DFT results

KNiSnO4 [C2/m] by DFT (r2SCAN) → lowest energy among non-FM spin configurations, referenced to FM -1 meV per magnetic atom
Rb2LiScSb2 [Ibam] by hybrid DFT (HSE06) → theoretical VBM–CBM gap 1.5 eV
AgCu2NiS4 [I-42m] by DFT (r2SCAN) → formation energy from the elements -0.2 eV/atom
NH4VCl3 [P-43m] by r2SCAN+rVV10 → crystal density 2.42 g/cc, E_compound − E_competing phases 27 meV atom⁻¹, cohesive energy of the solid 3.59 eV/atom
CaMn2Sb2 [P-3m1] by DFT (r2SCAN) → formation energy from the elements -0.6 eV/atom
LaPtZn2 [Cmcm], no spin by DFT (r2SCAN) → crystal density 9.66 g/cc, cohesive energy of the solid 3.91 eV/atom, electronic DOS g(EF) 0.458 per eV per atom
ZrTiSe2 [P21/m] by DFT (r2SCAN) → largest local moment 0.73 μ_B, μ_0M_s 0.00 T, unsigned degree of spin polarisation at EF 0.0 %, lowest energy among non-FM spin configurations, referenced to FM -2 meV per magnetic atom
NaPdSn [I-42m] by DFT (r2SCAN) → crystal density 5.74 g/cc, E_compound − E_competing phases 29 meV atom⁻¹, cohesive energy of the solid 3.22 eV/atom, electronic DOS g(EF) 0.08 per eV per atom
Cd2SnS4 [Imma], compare: mixture by DFT (PBEsol) → volume V from the PBE functional revised for solids (PBEsol) 22.82 Å³ per atom, PBEsol formation energy -0.509 eV/atom
SrCaCu2P2 [Pnnm] by hybrid DFT (HSE06) → theoretical Eg^dir 0.65 eV, crystal density 4.43 g/cc, E_compound − E_competing phases 11 meV atom⁻¹
Bi2CuO4 (copper bismuth oxide) [C2/c] by DFT (r2SCAN) → formation energy from the elements -1.1 eV/atom
Sb2S3 (antimony trisulfide) [Pnn2] by DFT (r2SCAN) → total magnetic moment per atom 0.0 μ_B/atom